1. Si: silicon with 1 B and 2 Sb added, and 2 Si removed, structure d9a023: r2SCAN meta-GGA energy from the start -0.28 eV
2. Al2O3: α-Al2O3 with 1 Hf added, and 1 Al and 2 O removed, in charge state +1, structure 9f7ed9: our DFT code (PBEsol) energy from the start 0.18 eV
3. alpha-caesium chloride (space group Pm-3m, #221): r2SCAN+rVV10 density 4.10 g/cm³, cohesive energy 3.39 eV/atom [measured: density = 3.988 g/cm³ (CsCl structure, 298 K, X-ray density, X-ray diffraction), cohesive energy = 3.23 eV per atom]
4. Ti2WAl2C4 (space group R-3m, #166): r2SCAN meta-GGA volume 11.1 Å³ per atom
5. HfO2: monoclinic HfO2 with 1 O and 3 H added, in charge state −1, structure 81a263: our DFT code (PBEsol) energy from the start -2.24 eV
6. Mo3TcC4 (space group P-6m2, #187): r2SCAN meta-GGA net magnetic moment 0.00 μB per atom
7. 4H-SiC sample with 10^20.5 aluminum impurity atoms per cubic centimeter, grown at an anion share of 1 and a temperature of 2200 °C: HSE06 defect energies in mass action log10 of the holes per cm³ 19.75, log10 of the solubility per cm³ 20.30, supersaturation 0.206 eV
8. Si–Si dimer bearing H2N– on the left atom and –OH on the right: VASP (PBE, half hole) O 1s shift -0.01 eV, Si 2p shift of the left atom 0.57 eV
9. Ir2ZnB2 (space group I4/mmm, #139): r2SCAN meta-GGA formation energy -0.22 eV per atom
10. V2Si2O9 (space group Cm, #8): r2SCAN meta-GGA formation energy -2.68 eV per atom
11. RbLuSe2 (space group R-3m, #166): HSE06 hybrid DFT theoretical band gap 2.77 eV
12. Ba2HgO2Cl2 (space group Cmce): HSE06 hybrid DFT theoretical least direct gap 3.72 eV
13. CaYPd6 (space group P4/mmm): r2SCAN meta-GGA volume 17.1 Å³ per atom
14. Y2O2(SeO3) (space group Cmc21, #36): r2SCAN+rVV10 formation energy -2.83 eV per atom
15. K2ThP2 (space group P-3m1, #164): r2SCAN meta-GGA volume 30.4 Å³ per atom
16. Sr2PCl (space group Fd-3m, #227): r2SCAN+rVV10 density 3.39 g/cm³, energy above competing phases -30 meV/atom, cohesive energy 4.16 eV/atom
17. LaRhPb (space group P-62m, #189): r2SCAN meta-GGA density 10.34 g/cm³, energy above competing phases -41 meV/atom, cohesive energy 4.82 eV/atom, states at Fermi level 0.94 per eV per atom
18. rubidium dititanate (Rb2Ti2O5) (space group C2/m, #12): r2SCAN meta-GGA hole self-trapping energy 0.72 eV, depth of the self-trapped hole's level 1.81 eV
19. spinel CuIn5S8, (110) surface plane: the study of adsorption in HSE06 (starting from r2SCAN+rVV10's structures) adsorption energy of CO by HSE06 -0.53 eV
20. LaOsSi (space group P4/nmm, #129), (001) surface plane: r2SCAN meta-GGA surface energy 0.42 J/m²
21. NaCl-type scandium monoarsenide: r2SCAN+rVV10 density 4.90 g/cm³, cohesive energy 5.25 eV/atom, states at Fermi level 0.11 per eV per atom [measured: cohesive energy = 227 kcal/mol (six-coordinate structure)]
22. NaScO2 (space group P63/mmc, #194): DD-r2SCANH theoretical band gap 7.18 eV
23. PbBiReO7 (space group P-3, #147), (0001) surface plane: r2SCAN+rVV10 semilocal ionisation energy 8.14 eV, semilocal electron affinity 5.56 eV
24. CuBeGaCl6 (space group Cc, #9): DD-r2SCANH with spin-orbit coupling excess of the least direct gap over the band gap by DD-r2SCANH 0.00 eV